With DFT (r2SCAN), we obtain for Cl solute at the Cu Σ5(310)[001] STGB (fcc) (on Cu sites, solute coverage 2.47 atoms/nm²) a shortest Cl–Cu interatomic distance of 2.27 Å, a Bader charge of the Cl solute of -0.61 e and a change in grain boundary normal expansion with respect to the clean boundary of 0.24 Å.